Computed values

When Ga substituting for Hf (GaHf) in HZO (Pc) (total magnetic moment 0 μB for q = -1 and 1 μB for q = -2) is calculated with DD-r2SCAN (remark: one charge is never the lowest (negative U); such values missed their lab check), the relaxation energy in charge state -1, from the equilibrium geometry of charge state -2 is 1.51 eV, the Huang–Rhys factor in charge state -1, starting from the geometry of charge state -2 is 38, the ħΩ (charge -1, -1/-2 configuration coordinate) is 35 meV and the ħΩ (charge -2, -1/-2 configuration coordinate) is 29 meV.

When Re substituting for Si (ReSi) in beta-silicon nitride (P63/m) (total magnetic moment 1 μB for q = -2 and 0 μB for q = -3) is calculated with HSE06 hybrid DFT (remark: one charge is never the lowest (negative U); such values missed their lab check), the relaxation energy in charge state -2, from the equilibrium geometry of charge state -3 is 0.98 eV, the Huang–Rhys factor in charge state -2, starting from the geometry of charge state -3 is 27, the ħΩ (charge -2, -2/-3 configuration coordinate) is 31 meV, the relaxation energy in charge state -3, from the equilibrium geometry of charge state -2 is 0.83 eV, the Huang–Rhys factor in charge state -3, starting from the geometry of charge state -2 is 23 and the ħΩ (charge -3, -2/-3 configuration coordinate) is 30 meV.

We ran HSE06 hybrid DFT on the complex formed by substitutional C and substitutional Zn (CSi–ZnSi) in silicon (total magnetic moment 2 μB for q = 0 and 1 μB for q = -1) (remark: the spin is unsure; such values missed their lab check) and found that its relaxation energy in charge state 0, from the equilibrium geometry of charge state -1 is 0.14 eV, its Huang–Rhys factor in charge state 0, starting from the geometry of charge state -1 is 6.1, its ħΩ (charge 0, 0/-1 configuration coordinate) is 23 meV, its relaxation energy in charge state -1, from the equilibrium geometry of charge state 0 is 0.16 eV, its Huang–Rhys factor in charge state -1, starting from the geometry of charge state 0 is 6.3 and its ħΩ (charge -1, 0/-1 configuration coordinate) is 26 meV.

We ran r2SCAN meta-GGA on Pt substituting for Si (PtSi) in 4H-silicon carbide (at a hexagonal (h) Si lattice site, total spin moment 2 μB in the 0 charge state and 3 μB in the -1 charge state) (remark: the spin is unsure; such values missed their lab check) and found that its relaxation energy in charge state 0, from the equilibrium geometry of charge state -1 is 0.26 eV, its Huang–Rhys factor in charge state 0, starting from the geometry of charge state -1 is 3.7, its ħΩ (charge 0, 0/-1 configuration coordinate) is 58 meV, its relaxation energy in charge state -1, from the equilibrium geometry of charge state 0 is 0.28 eV, its Huang–Rhys factor in charge state -1, starting from the geometry of charge state 0 is 3.9 and its ħΩ (charge -1, 0/-1 configuration coordinate) is 61 meV.

When the H interstitial (H_{i}) in cubic diamond (carbon) (total magnetic moment 0 μB for q = +1 and 1 μB for q = 0) is calculated with r2SCAN meta-GGA (remark: such values missed their lab check), the relaxation energy in charge state +1, from the equilibrium geometry of charge state 0 is 0.16 eV, the Huang–Rhys factor in charge state +1, starting from the geometry of charge state 0 is 2.3, the ħΩ (charge +1, +1/0 configuration coordinate) is 70 meV, the relaxation energy in charge state 0, from the equilibrium geometry of charge state +1 is 0.71 eV, the Huang–Rhys factor in charge state 0, starting from the geometry of charge state +1 is 6.2 and the ħΩ (charge 0, +1/0 configuration coordinate) is 114 meV.

When interstitial Au in monoclinic HfO2 (P21/c) (net spin 1 μB at charge +2 and 0 μB at charge +1) is calculated with HSE06 hybrid DFT (remark: one charge is never the lowest (negative U); such values missed their lab check), the relaxation energy in charge state +2, from the equilibrium geometry of charge state +1 is 1.75 eV and the relaxation energy in charge state +1, from the equilibrium geometry of charge state +2 is 1.75 eV.

We ran HSE06 hybrid DFT on P substituting for O (PO) in IGZO (P2/m) (cation-ordered model, O sublattice site surrounded by 3 In + 1 Zn at 2.12 Å on average, spin moment 0 μB at charge +7 and 1 μB at charge +6, higher-energy local minimum at charge +7) (remark: it has rearranged away from the named sites; one charge is never the lowest (negative U); an unsure charge correction; from an extrapolated curve; such values missed their lab check) and found that its relaxation energy in charge state +6, from the equilibrium geometry of charge state +7 is 1.62 eV.

When an In monovacancy (VIn) in c-indium sesquioxide (6-fold O-coordinated In site, mean distance 2.19 Å, total magnetic moment 2 μB for q = +1 and 1 μB for q = 0) is calculated with r2SCAN meta-GGA (remark: the same atoms are lower as another defect; such values missed their lab check), the relaxation energy in charge state +1, from the equilibrium geometry of charge state 0 is 0.39 eV, the Huang–Rhys factor in charge state +1, starting from the geometry of charge state 0 is 8.2, the ħΩ (charge +1, +1/0 configuration coordinate) is 32 meV, the relaxation energy in charge state 0, from the equilibrium geometry of charge state +1 is 0.43 eV, the Huang–Rhys factor in charge state 0, starting from the geometry of charge state +1 is 9.0 and the ħΩ (charge 0, +1/0 configuration coordinate) is 35 meV.